D019 Ti3Sn(10-11) surface, 3.4 Å thick layer by DFT-HSE06 → electronic density of states near the Fermi level (within about 0.2 eV) 0.914 states/eV per atom
rhombohedral CsScTl2Cl6 in R3 by HISS → computed maximum bandgap in the neighbourhood of the Fermi energy 5.213 eV, computed E_LUMO − E_HOMO 5.213 eV
trigonal CoPtCu4(10-10) surface in P-3m1, 6.7 Å thick layer by DFT-HSE06 → computed bandgap 0.00 eV
alpha-WB(100) surface, 7.8 Å thick layer by r2SCAN+SOC → electronic density of states near the Fermi level (within about 0.2 eV) 0.542 states/eV per atom
hexagonal Nb2IrAl3 in P63/mmc by DFT-HSE06 → electronic density of states near the Fermi level (within about 0.4 eV) 0.407 states/eV per atom
MgIrZn2 in I4/mmm by DFT-PBEsol → formation enthalpy -0.28 eV/atom
Sc5AlN6 in P-3m1, Cd substituting for Sc (site 3 of 3), 1 in 20 by DFT-r2SCAN → substitution energy 6.81 eV
hexagonal Bi2Si3O9 in P63/m, mercury at the bismuth position, site fraction 1/4 by r2SCAN+D3(BJ)-ATM → computed maximum bandgap in the neighbourhood of the Fermi energy 2.713 eV, computed E_LUMO − E_HOMO 0.000 eV